Calculated properties

Calculations on a magnesium-for-gallium substitution (Mg_Ga) in GaSb (q = -1, defect density 1×10²⁰ cm⁻³, without phonon-carrier scattering) with PBEsol (partly with r2SCAN force constants) + T-matrix and Boltzmann transport (remark: the same calculation in r2SCAN missed its lab check on dopants that give free carriers; the defect's scattering is probably a little low; the host's gap nearly or wholly closes in this functional) yield an average defect scattering rate of 0.5 THz phonons from the force-constant difference alone of 0.12 ns⁻¹, an average defect scattering rate of 1 THz phonons from the force-constant difference alone of 6.3 ns⁻¹, an average defect scattering rate of 1.5 THz phonons from the force-constant difference alone of 56 ns⁻¹, an average defect scattering rate of 2 THz phonons from the force-constant difference alone of 33 ns⁻¹ and an average defect scattering rate of 3 THz phonons from the force-constant difference alone of 2.9 ns⁻¹. Calculations on a copper-for-silicon substitution (Cu_Si) in 3C-SiC (neutral defect with 3 unpaired electrons, concentration 1 × 10²⁰ cm⁻³) with PBEsol (partly with r2SCAN force constants) + T-matrix and Boltzmann transport (remark: the same calculation in r2SCAN missed its lab check; leaves out scattering by the defect's spin or reorientation; from a small supercell, whose images affect the defect strongly) yield an average defect scattering rate of 2 THz phonons from the force-constant difference alone of 0.11 ns⁻¹, an average defect scattering rate of 3 THz phonons from the force-constant difference alone of 0.59 ns⁻¹, an average defect scattering rate of 4 THz phonons from the force-constant difference alone of 2.1 ns⁻¹, an average defect scattering rate of 6 THz phonons from the force-constant difference alone of 23 ns⁻¹, an average defect scattering rate of 8 THz phonons from the force-constant difference alone of 120 ns⁻¹ and an average defect scattering rate of 12 THz phonons from the force-constant difference alone of 90 ns⁻¹. With r2SCAN + T-matrix and Boltzmann transport, we obtain for a selenium-for-oxygen substitution (Se_O) in MgO (defect conc. 1E20/cm³, charge 0) (remark: this method missed its lab check) an average defect scattering rate of 2 THz phonons from the force-constant difference alone of 0.21 ns⁻¹, an average defect scattering rate of 3 THz phonons from the force-constant difference alone of 1.5 ns⁻¹, an average defect scattering rate of 4 THz phonons from the force-constant difference alone of 7.1 ns⁻¹, an average defect scattering rate of 6 THz phonons from the force-constant difference alone of 170 ns⁻¹, an average defect scattering rate of 8 THz phonons from the force-constant difference alone of 210 ns⁻¹ and an average defect scattering rate of 12 THz phonons from the force-constant difference alone of 240 ns⁻¹. With HSE06 (partly with r2SCAN force constants) + T-matrix and Boltzmann transport, we obtain for Ti on In's site in zinc-blende InP (F-43m) (charge +1, no free-carrier scattering, 1e20 defects/cm³) (remark: the same calculation in r2SCAN missed its lab check on dopants that give free carriers; the defect's scattering is probably a little low) an average defect scattering rate of 0.5 THz phonons from the force-constant difference alone of 0.039 ns⁻¹, an average defect scattering rate of 1 THz phonons from the force-constant difference alone of 0.96 ns⁻¹, an average defect scattering rate of 1.5 THz phonons from the force-constant difference alone of 7.8 ns⁻¹, an average defect scattering rate of 2 THz phonons from the force-constant difference alone of 26 ns⁻¹ and an average defect scattering rate of 3 THz phonons from the force-constant difference alone of 23 ns⁻¹. With r2SCAN + T-matrix and Boltzmann transport, we obtain for Cr on Al's site in wurtzite AlN (P63mc) (charge +1, 2 unpaired electrons, no free-carrier scattering, 1e20 defects/cm³) (remark: this method missed its lab check on dopants that give free carriers; the defect's scattering is probably a little low; leaves out scattering by the defect's spin or reorientation) an average defect scattering rate of 2 THz phonons from the force-constant difference alone of 0.089 ns⁻¹, an average defect scattering rate of 3 THz phonons from the force-constant difference alone of 0.44 ns⁻¹, an average defect scattering rate of 4 THz phonons from the force-constant difference alone of 1.4 ns⁻¹, an average defect scattering rate of 6 THz phonons from the force-constant difference alone of 8.6 ns⁻¹, an average defect scattering rate of 8 THz phonons from the force-constant difference alone of 32 ns⁻¹ and an average defect scattering rate of 12 THz phonons from the force-constant difference alone of 26 ns⁻¹. Calculations on interstitial C in diamond cubic Si (Fd-3m) (charge +1, 1 unpaired electron, no free-carrier scattering, 1e20 defects/cm³) with r2SCAN + T-matrix and Boltzmann transport (remark: this method missed its lab check on dopants that give free carriers; leaves out scattering by the defect's spin or reorientation) yield an average defect scattering rate of 1 THz phonons from the force-constant difference alone of 0.37 ns⁻¹, an average defect scattering rate of 1.5 THz phonons from the force-constant difference alone of 2.6 ns⁻¹, an average defect scattering rate of 2 THz phonons from the force-constant difference alone of 15 ns⁻¹, an average defect scattering rate of 3 THz phonons from the force-constant difference alone of 120 ns⁻¹, an average defect scattering rate of 4 THz phonons from the force-constant difference alone of 100 ns⁻¹ and an average defect scattering rate of 6 THz phonons from the force-constant difference alone of 87 ns⁻¹. Calculations on a vanadium-for-aluminum substitution in alpha-Al2O3 (q = -1, S = 3/2, without phonon–carrier scattering, n_def = 1×10²⁰ cm⁻³) with PBEsol (partly with r2SCAN force constants) + T-matrix and Boltzmann transport (remark: the same calculation in r2SCAN missed its lab check on dopants that give free carriers; the defect's scattering is probably a little low; leaves out scattering by the defect's spin or reorientation) yield an average defect scattering rate of 2 THz phonons from the force-constant difference alone of 0.22 ns⁻¹, an average defect scattering rate of 3 THz phonons from the force-constant difference alone of 1.2 ns⁻¹, an average defect scattering rate of 4 THz phonons from the force-constant difference alone of 4.0 ns⁻¹, an average defect scattering rate of 6 THz phonons from the force-constant difference alone of 27 ns⁻¹, an average defect scattering rate of 8 THz phonons from the force-constant difference alone of 44 ns⁻¹ and an average defect scattering rate of 12 THz phonons from the force-constant difference alone of 95 ns⁻¹. With PBEsol (partly with r2SCAN force constants) + T-matrix and Boltzmann transport, we obtain for an aluminum-for-boron substitution (Al_B) in zinc-blende BP (F-43m) (defect conc. 1E20/cm³, charge 0) (remark: the same calculation in r2SCAN missed its lab check) an average defect scattering rate of 1.5 THz phonons from the force-constant difference alone of 0.049 ns⁻¹, an average defect scattering rate of 2 THz phonons from the force-constant difference alone of 0.16 ns⁻¹, an average defect scattering rate of 3 THz phonons from the force-constant difference alone of 0.91 ns⁻¹, an average defect scattering rate of 4 THz phonons from the force-constant difference alone of 3.6 ns⁻¹, an average defect scattering rate of 6 THz phonons from the force-constant difference alone of 100 ns⁻¹ and an average defect scattering rate of 8 THz phonons from the force-constant difference alone of 130 ns⁻¹. With HSE06 (partly with r2SCAN force constants) + T-matrix and Boltzmann transport, we obtain for a carbon-for-arsenic substitution (C_As) in zinc-blende BAs (q = -1, defect density 1×10²⁰ cm⁻³, without phonon-carrier scattering) (remark: the same calculation in r2SCAN missed its lab check on dopants that give free carriers; from a small supercell, whose images affect the defect strongly) an average defect scattering rate of 1.5 THz phonons from the force-constant difference alone of 0.011 ns⁻¹, an average defect scattering rate of 2 THz phonons from the force-constant difference alone of 0.047 ns⁻¹, an average defect scattering rate of 3 THz phonons from the force-constant difference alone of 0.49 ns⁻¹, an average defect scattering rate of 4 THz phonons from the force-constant difference alone of 3.0 ns⁻¹, an average defect scattering rate of 6 THz phonons from the force-constant difference alone of 21 ns⁻¹ and an average defect scattering rate of 8 THz phonons from the force-constant difference alone of 34 ns⁻¹. Calculations on Ti on C's site in C (Fd-3m) (neutral, 1e20 defects/cm³) with HSE06 (partly with r2SCAN force constants) + T-matrix and Boltzmann transport (remark: the same calculation in r2SCAN missed its lab check; from a small supercell, whose images affect the defect strongly) yield an average defect scattering rate of 4 THz phonons from the force-constant difference alone of 0.32 ns⁻¹, an average defect scattering rate of 6 THz phonons from the force-constant difference alone of 1.7 ns⁻¹, an average defect scattering rate of 8 THz phonons from the force-constant difference alone of 5.8 ns⁻¹, an average defect scattering rate of 12 THz phonons from the force-constant difference alone of 55 ns⁻¹, an average defect scattering rate of 16 THz phonons from the force-constant difference alone of 200 ns⁻¹ and an average defect scattering rate of 24 THz phonons from the force-constant difference alone of 130 ns⁻¹. With HSE06 (partly with r2SCAN force constants) + T-matrix and Boltzmann transport, we obtain for a molybdenum-for-zinc substitution (Mo_Zn) in ZnO (q = +4, defect density 1×10²⁰ cm⁻³, without phonon-carrier scattering) (remark: the same calculation in r2SCAN missed its lab check on dopants that give free carriers; the defect's scattering is probably a little low; the change in the bonds probably reaches beyond the atoms calculated; rough, as an atom is too loosely held to be harmonic) an average defect scattering rate of 1.5 THz phonons from the force-constant difference alone of 140 ns⁻¹, an average defect scattering rate of 2 THz phonons from the force-constant difference alone of 200 ns⁻¹, an average defect scattering rate of 3 THz phonons from the force-constant difference alone of 150 ns⁻¹ and an average defect scattering rate of 4 THz phonons from the force-constant difference alone of 140 ns⁻¹. With HSE06 (partly with r2SCAN force constants) + T-matrix and Boltzmann transport, we obtain for an iron-for-tin substitution (Fe_Sn) in rutile SnO2 (q = +1, S = 3/2, without phonon–carrier scattering, n_def = 1×10²⁰ cm⁻³) (remark: the same calculation in r2SCAN missed its lab check on dopants that give free carriers; the defect's scattering is probably a little low; leaves out scattering by the defect's spin or reorientation; the change in the bonds probably reaches beyond the atoms calculated) an average defect scattering rate of 1.5 THz phonons from the force-constant difference alone of 0.36 ns⁻¹, an average defect scattering rate of 2 THz phonons from the force-constant difference alone of 1.3 ns⁻¹, an average defect scattering rate of 3 THz phonons from the force-constant difference alone of 25 ns⁻¹, an average defect scattering rate of 4 THz phonons from the force-constant difference alone of 52 ns⁻¹, an average defect scattering rate of 6 THz phonons from the force-constant difference alone of 61 ns⁻¹ and an average defect scattering rate of 8 THz phonons from the force-constant difference alone of 91 ns⁻¹. With HSE06 (partly with r2SCAN force constants) + T-matrix and Boltzmann transport, we obtain for a nickel interstitial (Ni_i) in GaN (q = +2, S = 2/2, without phonon–carrier scattering, n_def = 1×10²⁰ cm⁻³) (remark: the same calculation in r2SCAN missed its lab check on dopants that give free carriers; the defect's scattering is probably a little low; leaves out scattering by the defect's spin or reorientation) an average defect scattering rate of 1 THz phonons from the force-constant difference alone of 0.026 ns⁻¹, an average defect scattering rate of 1.5 THz phonons from the force-constant difference alone of 0.16 ns⁻¹, an average defect scattering rate of 2 THz phonons from the force-constant difference alone of 0.66 ns⁻¹, an average defect scattering rate of 3 THz phonons from the force-constant difference alone of 8.3 ns⁻¹, an average defect scattering rate of 4 THz phonons from the force-constant difference alone of 110 ns⁻¹ and an average defect scattering rate of 6 THz phonons from the force-constant difference alone of 100 ns⁻¹. Calculations on Er substituting for In in cubic indium arsenide (F-43m, cubic) (neutral defects at 1e20 cm⁻³) with PBEsol (partly with r2SCAN force constants) + T-matrix and Boltzmann transport (remark: the same calculation in r2SCAN missed its lab check; the host's gap nearly or wholly closes in this functional) yield an average defect scattering rate of 0.5 THz phonons from the force-constant difference alone of 0.37 ns⁻¹, an average defect scattering rate of 1 THz phonons from the force-constant difference alone of 21 ns⁻¹, an average defect scattering rate of 1.5 THz phonons from the force-constant difference alone of 45 ns⁻¹ and an average defect scattering rate of 2 THz phonons from the force-constant difference alone of 23 ns⁻¹. With r2SCAN + T-matrix and Boltzmann transport, we obtain for an oxygen interstitial (O_i) in β-Si3N4 (q = -2, defect density 1×10²⁰ cm⁻³, without phonon-carrier scattering) (remark: this method missed its lab check on dopants that give free carriers; the defect's scattering is probably a little low; this method makes the pure crystal's conductivity far too high) an average defect scattering rate of 2 THz phonons from the force-constant difference alone of 0.32 ns⁻¹, an average defect scattering rate of 3 THz phonons from the force-constant difference alone of 4.9 ns⁻¹, an average defect scattering rate of 4 THz phonons from the force-constant difference alone of 5.5 ns⁻¹, an average defect scattering rate of 6 THz phonons from the force-constant difference alone of 48 ns⁻¹, an average defect scattering rate of 8 THz phonons from the force-constant difference alone of 110 ns⁻¹ and an average defect scattering rate of 12 THz phonons from the force-constant difference alone of 130 ns⁻¹. Calculations on a phosphorus-for-indium substitution (P_In) in InN (q = +2, defect density 1×10²⁰ cm⁻³, without phonon-carrier scattering) with r2SCAN + T-matrix and Boltzmann transport (remark: this method missed its lab check on dopants that give free carriers; the defect's scattering is probably a little low) yield an average defect scattering rate of 0.5 THz phonons from the force-constant difference alone of 0.0054 ns⁻¹, an average defect scattering rate of 1 THz phonons from the force-constant difference alone of 0.12 ns⁻¹, an average defect scattering rate of 1.5 THz phonons from the force-constant difference alone of 1.0 ns⁻¹, an average defect scattering rate of 2 THz phonons from the force-constant difference alone of 6.0 ns⁻¹, an average defect scattering rate of 3 THz phonons from the force-constant difference alone of 58 ns⁻¹ and an average defect scattering rate of 4 THz phonons from the force-constant difference alone of 75 ns⁻¹. Calculations on a phosphorus-for-gallium substitution (P_Ga) in α-Ga2O3 (R-3c) (defect conc. 1E20/cm³, charge 0) with HSE06 (partly with r2SCAN force constants) + T-matrix and Boltzmann transport (remark: the same calculation in r2SCAN missed its lab check) yield an average defect scattering rate of 1.5 THz phonons from the force-constant difference alone of 1.8 ns⁻¹, an average defect scattering rate of 2 THz phonons from the force-constant difference alone of 6.7 ns⁻¹, an average defect scattering rate of 3 THz phonons from the force-constant difference alone of 78 ns⁻¹, an average defect scattering rate of 4 THz phonons from the force-constant difference alone of 110 ns⁻¹, an average defect scattering rate of 6 THz phonons from the force-constant difference alone of 110 ns⁻¹ and an average defect scattering rate of 8 THz phonons from the force-constant difference alone of 130 ns⁻¹. With r2SCAN + T-matrix and Boltzmann transport, we obtain for interstitial Al in zinc-blende GaAs (F-43m) (charge +1, no free-carrier scattering, 1e20 defects/cm³) (remark: this method missed its lab check on dopants that give free carriers; the defect's scattering is probably a little low) an average defect scattering rate of 0.5 THz phonons from the force-constant difference alone of 0.043 ns⁻¹, an average defect scattering rate of 1 THz phonons from the force-constant difference alone of 1.0 ns⁻¹, an average defect scattering rate of 1.5 THz phonons from the force-constant difference alone of 29 ns⁻¹, an average defect scattering rate of 2 THz phonons from the force-constant difference alone of 81 ns⁻¹, an average defect scattering rate of 3 THz phonons from the force-constant difference alone of 78 ns⁻¹ and an average defect scattering rate of 4 THz phonons from the force-constant difference alone of 94 ns⁻¹. With r2SCAN + T-matrix and Boltzmann transport, we obtain for Bi on Si's site in zinc-blende GeSi (F-43m) (ordered model, charge +1, no free-carrier scattering, 1e20 defects/cm³) (remark: this method missed its lab check on dopants that give free carriers; the real, disordered material conducts heat much less well) an average defect scattering rate of 0.5 THz phonons from the force-constant difference alone of 0.0023 ns⁻¹, an average defect scattering rate of 1 THz phonons from the force-constant difference alone of 0.044 ns⁻¹, an average defect scattering rate of 1.5 THz phonons from the force-constant difference alone of 0.33 ns⁻¹, an average defect scattering rate of 2 THz phonons from the force-constant difference alone of 2.5 ns⁻¹, an average defect scattering rate of 3 THz phonons from the force-constant difference alone of 56 ns⁻¹ and an average defect scattering rate of 4 THz phonons from the force-constant difference alone of 27 ns⁻¹. With HSE06 (partly with r2SCAN force constants) + T-matrix and Boltzmann transport, we obtain for La on Ga's site in zinc-blende GaP (F-43m) (neutral, 1e20 defects/cm³) (remark: the same calculation in r2SCAN missed its lab check; from a small supercell, whose images affect the defect strongly) an average defect scattering rate of 0.5 THz phonons from the force-constant difference alone of 0.17 ns⁻¹, an average defect scattering rate of 1 THz phonons from the force-constant difference alone of 6.2 ns⁻¹, an average defect scattering rate of 1.5 THz phonons from the force-constant difference alone of 440 ns⁻¹, an average defect scattering rate of 2 THz phonons from the force-constant difference alone of 41 ns⁻¹ and an average defect scattering rate of 3 THz phonons from the force-constant difference alone of 79 ns⁻¹. With PBEsol (partly with r2SCAN force constants) + T-matrix and Boltzmann transport, we obtain for a niobium-for-indium substitution (Nb_In) in ZnInGaO4 (R3m) (ordered cell, defect charge +2, defect density 1e20 cm⁻³, scattering by free carriers not included) (remark: the same calculation in r2SCAN missed its lab check on dopants that give free carriers; the defect's scattering is probably a little low; the change in the bonds probably reaches beyond the atoms calculated; the real, disordered material conducts heat much less well) an average defect scattering rate of 0.5 THz phonons from the force-constant difference alone of 0.030 ns⁻¹, an average defect scattering rate of 1 THz phonons from the force-constant difference alone of 0.43 ns⁻¹, an average defect scattering rate of 1.5 THz phonons from the force-constant difference alone of 3.8 ns⁻¹, an average defect scattering rate of 2 THz phonons from the force-constant difference alone of 39 ns⁻¹, an average defect scattering rate of 3 THz phonons from the force-constant difference alone of 72 ns⁻¹ and an average defect scattering rate of 4 THz phonons from the force-constant difference alone of 80 ns⁻¹. With HSE06 (partly with r2SCAN force constants) + T-matrix and Boltzmann transport, we obtain for an antimony-for-aluminum substitution (Sb_Al) in zinc-blende AlP (F-43m) (defect conc. 1E20/cm³, charge 0) (remark: the same calculation in r2SCAN missed its lab check; from a small supercell, whose images affect the defect strongly; rough, as an atom is too loosely held to be harmonic; the force constants are rough) an average defect scattering rate of 1 THz phonons from the force-constant difference alone of 12 ns⁻¹, an average defect scattering rate of 1.5 THz phonons from the force-constant difference alone of 490 ns⁻¹, an average defect scattering rate of 2 THz phonons from the force-constant difference alone of 300 ns⁻¹, an average defect scattering rate of 3 THz phonons from the force-constant difference alone of 100 ns⁻¹, an average defect scattering rate of 4 THz phonons from the force-constant difference alone of 100 ns⁻¹ and an average defect scattering rate of 6 THz phonons from the force-constant difference alone of 63 ns⁻¹. With PBEsol (partly with r2SCAN force constants) + T-matrix and Boltzmann transport, we obtain for a silicon interstitial (Si_i) in c-BN (defect conc. 1E20/cm³, charge 0) (remark: the same calculation in r2SCAN missed its lab check; from a small supercell, whose images affect the defect strongly) an average defect scattering rate of 3 THz phonons from the force-constant difference alone of 10 ns⁻¹, an average defect scattering rate of 4 THz phonons from the force-constant difference alone of 69 ns⁻¹, an average defect scattering rate of 6 THz phonons from the force-constant difference alone of 360 ns⁻¹, an average defect scattering rate of 8 THz phonons from the force-constant difference alone of 110 ns⁻¹, an average defect scattering rate of 12 THz phonons from the force-constant difference alone of 190 ns⁻¹ and an average defect scattering rate of 16 THz phonons from the force-constant difference alone of 190 ns⁻¹. With PBEsol (partly with r2SCAN force constants) + T-matrix and Boltzmann transport, we obtain for an iron interstitial (Fe_i) in monoclinic HfO2 (q = +3, S = 3/2, without phonon–carrier scattering, n_def = 1×10²⁰ cm⁻³) (remark: the same calculation in r2SCAN missed its lab check on dopants that give free carriers; the defect's scattering is probably a little low; leaves out scattering by the defect's spin or reorientation; the host's anharmonic force constants fit less well than usual) an average defect scattering rate of 1.5 THz phonons from the force-constant difference alone of 6.7 ns⁻¹, an average defect scattering rate of 2 THz phonons from the force-constant difference alone of 21 ns⁻¹, an average defect scattering rate of 3 THz phonons from the force-constant difference alone of 70 ns⁻¹, an average defect scattering rate of 4 THz phonons from the force-constant difference alone of 100 ns⁻¹, an average defect scattering rate of 6 THz phonons from the force-constant difference alone of 120 ns⁻¹ and an average defect scattering rate of 8 THz phonons from the force-constant difference alone of 120 ns⁻¹.